| Crystal | Symmetry | System | Functional | Remark | Result | experiment |
|---|---|---|---|---|---|---|
| ZnCs2O2 | I4/mmm | - | r2SCAN meta-GGA | - | calculated VBM–CBM gap 2.49 eV | - |
| YAuP2 | I-4m2 | on the lattice of YNiP2 | DFT-LDA | - | average DOS within approximately ±0.2 eV of the Fermi level 0.199 states/eV per atom; average Fermi velocity 6.398 10⁵ m/s | - |
| In2NAs | R3m | - | HSE06 hybrid DFT | - | volume 21.4 Å³/atom | - |
| In6P3AsSb2 | P3m1 | - | DFT (PBEsol) | - | formation energy from the elements -0.11 eV per atom | - |
| Sn2CdPb2S5 | R-3m | - | HSE06 hybrid DFT | - | formation energy from the elements -0.48 eV per atom | - |
| orthorhombic tridymite (SiO2) | C2221 | -0.8% uniaxial strain along [100] | PET-OMAD-S+D3(BJ) (machine-learned potential) | - | strain energy 0.154 meV atom⁻¹; σ_uniaxial (tensile > 0) -0.408 GPa | - |
| A15 Cr3Ge | - | - | r2SCAN meta-GGA | without LO-TO splitting | highest optical phonon frequency at Γ 330 cm⁻¹ | - |
| TiRb2Br4Cl2 | I4/mmm | - | DFT (PBEsol) | - | volume 30.0 Å³/atom | - |
| MgBaPH | P6_3mc | -3% (0001) biaxial strain, out-of-plane dimension fixed | r2SCAN meta-GGA | - | strain energy 16.69 meV atom⁻¹; average in-plane stress (σxx + σyy)/2 (tensile > 0) -4.111 GPa | - |
| Pd5Sn | C2/m | - | HSE06 hybrid DFT | - | calculated VBM–CBM gap 0.00 eV | - |
| Pb2SiGe3 | Cm | on the lattice of Sn2SiGe3 | DFT-LDA | without LO-TO splitting | highest optical phonon frequency at Γ 394 cm⁻¹ | - |
| Zn2Cd3S4Se | R3m | under uniaxial strain of -1% in the [11-20] direction | r2SCAN meta-GGA | - | strain energy 0.434 meV atom⁻¹; σ_uniaxial (tensile > 0) -0.594 GPa | - |
| RuSrP | P4/nmm | - | MACE-MPA-0 (machine-learned potential) | - | B0 54 GPa | - |
| tin(IV) oxide (SnO2) | C2/m | - | HSE06 hybrid DFT | - | calculated Eg^dir 2.914 eV | SnO2 (P42/mnm): band gap 3.6 eV (n-type) |
| LuAl3O6 | R3 | - | DFT (PBEsol) | - | hole effective mass (harmonic mean over directions) 2.368 m0; VRH shear modulus G 107.5 GPa; Hill-averaged Young's modulus 273.4 GPa; elastic stiffness coefficient c11 386.9 GPa; elastic stiffness coefficient c12 167.6 GPa; elastic stiffness coefficient c13 101.8 GPa | - |
| ZnNa2SiTe4 | I-4 | - | DFT-LDA | - | formation energy from the elements -0.46 eV per atom | - |
| Hg2MgCl6 | C2/m | - | rVV10 | - | volume 25.1 Å³/atom | - |
| Sc4Au6CuPd | I4mm | - | DFT (PBEsol) | without LO-TO splitting | highest optical phonon frequency at Γ 253 cm⁻¹ | - |
| OsBeGe | I4mm | at the lattice parameters of BeOsSi | DFT-LDA | - | calculated Eg^dir 1.440 eV | - |
| Cu2ZnGeTe4 | I-4 | - | PET-OMat-S (machine-learned potential) | - | volume 28.0 Å³/atom | - |
| AlPd2Ta | P4/mmm | (001) plane strained biaxially by -1% | HSE06 hybrid DFT | - | average DOS within approximately ±0.2 eV of the Fermi level 0.463 states/eV per atom; average Fermi velocity 6.520 10⁵ m/s; strain energy 2.947 meV atom⁻¹; average in-plane stress (σxx + σyy)/2 (tensile > 0) -2.690 GPa | - |
| VTiHfN3 | Imm2 | - | PET-OMat-S (machine-learned potential) | - | VRH shear modulus G 128.9 GPa; Hill-averaged Young's modulus 330.3 GPa; ν_VRH 0.281; polycrystalline longitudinal elastic wave velocity vl 6.989 km/s; transverse sound velocity vt of the polycrystalline aggregate 3.859 km/s; Debye temperature ΘD from the average sound velocity 590.2 K | - |
| ordered Sn0.125Si0.875 | R3m | - | DFT (PBEsol) | doubtful | c-axis lattice thermal conductivity at 300 K 13.90 W/m·K | - |
| YAgSSe | Cmm2 | - | r2SCAN meta-GGA | - | conduction-band effective mass 0.37 m0 | - |